First-principles data

BaSi2 in P63/mmc by r2SCAN meta-GGA -> theoretical density 4.24 g cm⁻³, energy relative to competing phases 29 meV per atom, cohesive energy (E_coh) 4.22 eV atom⁻¹, N(EF) 0.26 per eV per atom; vs experiment: BaSi2 (orthorhombic BaSi2 type, Pnma): density 3.68 g/cm³
CuBeF4 in P21/c by r2SCAN+rVV10 (remark: the magnetic order is undecided) -> magnetic moment per atom 0.00 μ_B/atom
Ti2Ge2SbTe in P4mm by r2SCAN meta-GGA -> magnetic moment per atom 0.00 μ_B/atom
TlTiSbO6 in P312 by r2SCAN, of the electrons alone, at long wavelengths -> optical index n 2.340, optical anisotropy Δn 0.143